According to HISS, amorphous Ga₂O₃ with one O atom replaced by Cl (at the oxygen site whose three bonds to gallium measured 1.79, 1.86 and 1.98 Å before defect formation) (remark: a learned potential made the glass; not checked against measurements; one site in one model) has a reaction energy of filling the O vacancy (negative if favourable) (from ½Cl2, charge 0 when empty and +1 when filled, Fermi level at the conduction band minimum) of -0.05 eV and a reaction energy of filling the O vacancy (negative if favourable) (from ½Cl2, charge +2 when empty and +1 when filled, Fermi level at the conduction band minimum) of -3.35 eV.

At the HISS level, the F dopant at the O site of amorphous Ga-Zn-O with cation ratio Ga:Zn = 1:1 (at the oxygen site bound to gallium at 1.80 and 1.83 Å and to zinc at 1.95 Å before defect formation) (remark: a learned potential made the glass; not checked against measurements; one site in one model) shows a reaction energy of filling the O vacancy (negative if favourable) (from ½F2, charge 0 when empty and +1 when filled, Fermi level at the conduction band minimum) of -3.72 eV and a reaction energy of filling the O vacancy (negative if favourable) (from ½F2, charge +2 when empty and +1 when filled, Fermi level at the conduction band minimum) of -5.81 eV.

According to HSE06 hybrid DFT, N on O's site in amorphous InGaZnO4 (at an O site originally bonded to Ga at 1.84 Å, Ga at 1.88 Å, Zn at 2.03 Å) (remark: a learned potential made the glass; not checked against measurements, and a related check on crystals missed; one site in one model) has a reaction energy of filling the O vacancy (negative if favourable) (from ½N2, charge 0 when empty and -1 when filled, Fermi level at the conduction band minimum) of 0.28 eV and a reaction energy of filling the O vacancy (negative if favourable) (from ½N2, charge +2 when empty and -1 when filled, Fermi level at the conduction band minimum) of 0.15 eV.

According to HSE06 hybrid DFT, the N dopant at the O site of amorphous In-Zn-O with cation ratio In:Zn = 2:1 (at an O site with original bond lengths of 2.11, 2.14 and 2.16 Å (In–O) and 2.39 Å (Zn–O)) (remark: a learned potential made the glass; not checked against measurements, and a related check on crystals missed; one site in one model) has a reaction energy of filling the O vacancy (negative if favourable) (from ½N2, charge 0 when empty and -1 when filled, Fermi level at the conduction band minimum) of 1.55 eV and a reaction energy of filling the O vacancy (negative if favourable) (from ½N2, charge +2 when empty and -1 when filled, Fermi level at the conduction band minimum) of 3.52 eV.

According to HSE06 hybrid DFT, Cl_O in amorphous In-Ga-Zn-O (In:Ga:Zn = 2:1:1) (at the oxygen site whose three bonds to indium measured 2.02, 2.06 and 2.12 Å before defect formation) (remark: a learned potential made the glass; not checked against measurements; one site in one model) has a reaction energy of filling the O vacancy (negative if favourable) (from ½Cl2, charge 0 when empty and +1 when filled, Fermi level at the conduction band minimum) of -0.66 eV and a reaction energy of filling the O vacancy (negative if favourable) (from ½Cl2, charge +2 when empty and +1 when filled, Fermi level at the conduction band minimum) of -1.17 eV.

According to HSE06 (relaxed in HSE06), N on O's site in amorphous In-Ga-Zn oxide (In:Ga:Zn = 1:3:2) (at an O site originally bonded to Ga at 1.79 Å, Zn at 1.94 Å, Zn at 2.10 Å, In at 2.41 Å) (remark: a learned potential made the glass; not checked against measurements, and a related check on crystals missed; one site in one model) has a reaction energy of filling the O vacancy (negative if favourable) (from ½N2, charge 0 when empty and -1 when filled, Fermi level at the conduction band minimum) of 1.02 eV and a reaction energy of filling the O vacancy (negative if favourable) (from ½N2, charge +2 when empty and -1 when filled, Fermi level at the conduction band minimum) of -0.66 eV.

According to HSE06 hybrid DFT, the F dopant at the O site of amorphous In-Zn-O with cation ratio In:Zn = 5:1 (at the oxygen site bound to zinc at 1.86 and 1.98 Å and to indium at 2.04 Å before defect formation) (remark: a learned potential made the glass; not checked against measurements; one site in one model) has a reaction energy of filling the O vacancy (negative if favourable) (from ½F2, charge 0 when empty and +1 when filled, Fermi level at the conduction band minimum) of -3.75 eV and a reaction energy of filling the O vacancy (negative if favourable) (from ½F2, charge +2 when empty and +1 when filled, Fermi level at the conduction band minimum) of -4.37 eV.

At the HISS level, the N dopant at the O site of amorphous In-Ga-O with cation ratio In:Ga = 1:1 (oxygen position formerly bound to one gallium (1.81 Å) and two indium atoms (2.05, 2.21 Å)) (remark: a learned potential made the glass; not checked against measurements, and a related check on crystals missed; one site in one model) shows a reaction energy of filling the O vacancy (negative if favourable) (from ½N2, charge 0 when empty and -1 when filled, Fermi level at the conduction band minimum) of 0.55 eV and a reaction energy of filling the O vacancy (negative if favourable) (from ½N2, charge +2 when empty and -1 when filled, Fermi level at the conduction band minimum) of -0.12 eV.

According to DD-PBE0, the F dopant at the O site of amorphous In-Ga-O with cation ratio In:Ga = 1:2 (at the oxygen site bound to gallium at 1.84 and 1.88 Å and to indium at 2.17 Å before defect formation) (remark: a learned potential made the glass; not checked against measurements; one site in one model) has a reaction energy of filling the O vacancy (negative if favourable) (from ½F2, charge 0 when empty and +1 when filled, Fermi level at the conduction band minimum) of -4.18 eV and a reaction energy of filling the O vacancy (negative if favourable) (from ½F2, charge +2 when empty and +1 when filled, Fermi level at the conduction band minimum) of -3.64 eV.

According to HISS, F on O's site in amorphous In-Zn oxide (In:Zn = 1:1) (at an O site originally bonded to Zn at 1.97 Å, Zn at 1.98 Å, Zn at 2.02 Å, In at 2.21 Å) (remark: a learned potential made the glass; not checked against measurements; one site in one model) has a reaction energy of filling the O vacancy (negative if favourable) (from ½F2, charge 0 when empty and +1 when filled, Fermi level at the conduction band minimum) of -5.50 eV and a reaction energy of filling the O vacancy (negative if favourable) (from ½F2, charge +2 when empty and +1 when filled, Fermi level at the conduction band minimum) of -5.15 eV.

At the r2SCAN meta-GGA level, N_O in amorphous In-Ga-Zn-O (In:Ga:Zn = 3:1:2) (oxygen position formerly bound to one gallium (1.80 Å) and two indium atoms (2.07, 2.24 Å)) (remark: a learned potential made the glass; not checked against measurements, and a related check on crystals missed; one site in one model) shows a reaction energy of filling the O vacancy (negative if favourable) (from ½N2, charge 0 when empty and -1 when filled, Fermi level at the conduction band minimum) of 0.98 eV and a reaction energy of filling the O vacancy (negative if favourable) (from ½N2, charge +2 when empty and -1 when filled, Fermi level at the conduction band minimum) of 1.61 eV.

At the HSE06 (relaxed in HSE06) level, F on O's site in amorphous In-Ga-Zn oxide (In:Ga:Zn = 4:1:1) (at an O site originally bonded to In at 2.07 Å, In at 2.10 Å, In at 2.23 Å) (remark: a learned potential made the glass; not checked against measurements; one site in one model) shows a reaction energy of filling the O vacancy (negative if favourable) (from ½F2, charge 0 when empty and +1 when filled, Fermi level at the conduction band minimum) of -4.67 eV and a reaction energy of filling the O vacancy (negative if favourable) (from ½F2, charge +2 when empty and +1 when filled, Fermi level at the conduction band minimum) of -4.30 eV.

According to HISS, N_O in amorphous In-Ga-Zn-O (In:Ga:Zn = 4:2:3) (at the oxygen site whose three bonds to indium measured 2.05, 2.10 and 2.11 Å before defect formation) (remark: a learned potential made the glass; not checked against measurements, and a related check on crystals missed; one site in one model) has a reaction energy of filling the O vacancy (negative if favourable) (from ½N2, charge 0 when empty and -1 when filled, Fermi level at the conduction band minimum) of 0.81 eV and a reaction energy of filling the O vacancy (negative if favourable) (from ½N2, charge +2 when empty and -1 when filled, Fermi level at the conduction band minimum) of -0.51 eV.

At the HSE06 hybrid DFT level, N on O's site in amorphous In-Ga-Zn oxide (In:Ga:Zn = 3:2:1) (at an O site originally bonded to Ga at 1.97 Å, In at 2.12 Å, In at 2.19 Å, In at 2.22 Å) (remark: a learned potential made the glass; not checked against measurements, and a related check on crystals missed; one site in one model) shows a reaction energy of filling the O vacancy (negative if favourable) (from ½N2, charge 0 when empty and -1 when filled, Fermi level at the conduction band minimum) of 0.44 eV and a reaction energy of filling the O vacancy (negative if favourable) (from ½N2, charge +2 when empty and -1 when filled, Fermi level at the conduction band minimum) of 0.60 eV.

At the DD-PBE0 level, F_O in amorphous In-Ga-Zn-O (In:Ga:Zn = 1:3:6) (O site, first-shell Zn at 1.97, 1.97, 1.98 and 2.07 Å in the undefected cell) (remark: a learned potential made the glass; not checked against measurements; one site in one model) shows a reaction energy of filling the O vacancy (negative if favourable) (from ½F2, charge 0 when empty and +1 when filled, Fermi level at the conduction band minimum) of -3.94 eV and a reaction energy of filling the O vacancy (negative if favourable) (from ½F2, charge +2 when empty and +1 when filled, Fermi level at the conduction band minimum) of -5.38 eV.

At the HISS level, amorphous In₂O₃ with one O atom replaced by F (O site, first-shell In at 2.10, 2.18, 2.21 and 2.22 Å in the undefected cell) (remark: a learned potential made the glass; not checked against measurements; one site in one model) shows a reaction energy of filling the O vacancy (negative if favourable) (from ½F2, charge +2 when empty and +1 when filled, Fermi level at the conduction band minimum) of -3.83 eV.